Within PBE0-D3(BJ) on r2SCAN+rVV10 geometries, the reaction Al-O + H2O → Al-OH + H-O of one molecule with one Al-O bond in amorphous LaAlO3 (at one 1.78 Å bond picked as typical, with the attacked Al bonded to 4 O, and the leaving O to 2 Al and 1 La at angles of 114° and 122° to the bond) (remark: barely checked against measurements; a learned potential made the glass; probably about 0.2 eV too low, to judge by coupled cluster on molecules; the search is unsure in glasses with a metal) is found to have a transition-state energy relative to the gas-phase molecule and pristine glass of 1.17 eV.

The reaction Hf-O + H2S → Hf-SH + H-O of one molecule with one Hf-O bond in amorphous phase of HfSiO₄ (single site chosen for a low-energy product: bond length 1.97 Å, Hf under attack with 6 O neighbors, departing O with 2 Hf neighbors and a bond angle of 107°) was studied in rev-vdW-DF2 on r2SCAN+rVV10 geometries (remark: barely checked against measurements; a learned potential made the glass; other bonds change too; probably about 0.2 eV too low, to judge by coupled cluster on molecules; the search is unsure in glasses with a metal; the attacked bond doesn't fully break), where its transition-state energy relative to the gas-phase molecule and pristine glass equals 0.07 eV.

Within r2SCAN+rVV10, the reaction Si-Si + H2S → Si-SH + H-Si of one molecule with one Si-Si bond in hydrogenated amorphous silicon carbide (SiC:H) with 42% H (modelled as Si40C44H60) (at one 2.39 Å bond picked as typical, with the attacked Si bonded to 1 H, 2 C and 1 Si, and the leaving Si to 2 C and 2 Si at angles of 95°, 115° and 130° to the bond) (remark: barely checked against measurements; the glass is a bond-switching model; other bonds change too; probably about 0.2 eV too low, to judge by coupled cluster on molecules) is found to have a transition-state energy relative to the gas-phase molecule and pristine glass of 2.94 eV and a barrier height from the molecule's lowest-energy configuration adjacent to the bond of 2.61 eV.

Within ωB97M-V//r2SCAN+rVV10, the reaction O-H* + WF6 → O-WF5* + HF (first ligand exchange) on OH-covered bixbyite Y₂O₃(111), bridging OH site density 3.1 per nm² (1.94 nm² surface cell) (remark: r2SCAN+rVV10 missed its lab check on barriers; a higher saddle may lie on the way; other bonds change too) is found to have an apparent barrier referenced to separated reactants of -1.57 eV and a reverse barrier height with respect to the products in their adsorbed state of 1.71 eV.

Within rev-vdW-DF2 on r2SCAN+rVV10 geometries, the reaction Sn-O + HF → Sn-F + H-O of one molecule with one Sn-O bond in amorphous ZnSnO3 (at one 2.05 Å bond picked for a low transition state, with the attacked Sn bonded to 6 O, and the leaving O to 3 Sn at angles of 109° and 144° to the bond) (remark: barely checked against measurements; a learned potential made the glass; probably about 0.2 eV too low, to judge by coupled cluster on molecules; the search is unsure in glasses with a metal; the attacked bond doesn't fully break; the energy may include a settling of the glass) is found to have a transition-state energy relative to the gas-phase molecule and pristine glass of 0.11 eV.

Within rev-vdW-DF2 on r2SCAN+rVV10 geometries, the reaction Si-O + H2O → Si-OH + H-O of one molecule with one Si-O bond in amorphous TiSi2O6 (at one 1.61 Å bond picked as typical, with the attacked Si bonded to 4 O, and the leaving O to 2 Si at an angle of 134° to the bond) (remark: barely checked against measurements; a learned potential made the glass; other bonds change too; probably about 0.2 eV too low, to judge by coupled cluster on molecules; the search is unsure in glasses with a metal; the attacked bond doesn't fully break; counted from a lower form of the glass) is found to have a transition-state energy relative to the gas-phase molecule and pristine glass of 1.28 eV.

The reaction Si-H + H2S → Si-SH + H2 of one molecule with one Si-H bond in a-Si:H with C_H = 10 at.% (simulation cell: H₁₂Si₁₀₈) (one 1.5 Å bond picked to give a low product, attacked Si with 1 H + 3 Si and leaving H with 1 Si) was studied in PBE0-D3(BJ) on r2SCAN+rVV10 geometries (remark: barely checked against measurements; a learned potential made the glass; some cells of the glass have a lower form; probably about 0.2 eV too low, to judge by coupled cluster on molecules), where its transition-state energy relative to the gas-phase molecule and pristine glass equals 1.37 eV.

The reaction Si-O + HF → Si-F + H-O of one molecule with one Si-O bond in amorphous phase of CaMgSi₂O₆ (for one representative 1.65 Å Si–O bond, attacked Si coordinated by 4 O, leaving O by 2 Si, Si–O–Si angle 121°) was studied in r2SCAN on r2SCAN+rVV10 geometries (remark: barely checked against measurements; a learned potential made the glass; other bonds change too; probably about 0.2 eV too low, to judge by coupled cluster on molecules; the search is unsure in glasses with a metal), where its transition-state energy relative to the gas-phase molecule and pristine glass equals 1.15 eV.

The reaction Se-Se + H2 → Se-H + H-Se of one molecule with one Se-Se bond in amorphous As2Se3 (mean over 3 typical bonds) was studied in r2SCAN on r2SCAN+rVV10 geometries (remark: barely checked against measurements; a learned potential made the glass; probably about 0.2 eV too low, to judge by coupled cluster on molecules; many such bonds gave no path), where its transition-state energy relative to the gas-phase molecule and pristine glass equals 1.72 eV and its barrier height from the molecule's lowest-energy configuration adjacent to the bond equals 1.25 eV.

The reaction O-SnMe(NMe2)2* + O3 → O-Sn(NMe2)2(OOOMe)* (oxidant's insertion; following O-H* + SnMe(NMe2)3 → O-SnMe(NMe2)2* + HNMe2; the grafted Sn is bonded to one O of the surface) on α-cristobalite SiO₂(101) with 4.9 single Si-OH groups per nm² (1.63 nm² surface cell) was studied in r2SCAN+rVV10 (remark: not checked against measurements; a spin crossing wasn't calculated; a structure isn't fully relaxed; its electronic state is in doubt; one determinant describes ozone poorly), where its apparent barrier referenced to separated reactants equals -0.24 eV and its energy barrier of the reverse step equals 2.24 eV.

The ligand transfer O* + BBr3 → O-BBr2* + Br*, which hands Br to a top Hf atom (originally bonded to 6 O) on bare monoclinic HfO2(-111) (1.31 nm² cell) was studied in ωB97M-V//r2SCAN+rVV10 (remark: not checked against measurements; a higher saddle may lie on the way; the saddle covers only a later part of the step), where its energy of the TS referenced to the separated reactants equals -3.09 eV.

Within PBE0-D3(BJ) on r2SCAN+rVV10 geometries, the reaction Si-O + H2 → Si-H + H-O of one molecule with one Si-O bond in amorphous ZrSiO4 (at one 1.59 Å bond picked for a low transition state, with the attacked Si bonded to 4 O, and the leaving O to 1 Si and 1 Zr at an angle of 126° to the bond) (remark: barely checked against measurements; a learned potential made the glass; other bonds change too; probably about 0.2 eV too low, to judge by coupled cluster on molecules; the search is unsure in glasses with a metal; the highest of 2 saddles; the attacked bond doesn't fully break) is found to have a transition-state energy relative to the gas-phase molecule and pristine glass of 1.44 eV and a barrier height from the molecule's lowest-energy configuration adjacent to the bond of 1.47 eV.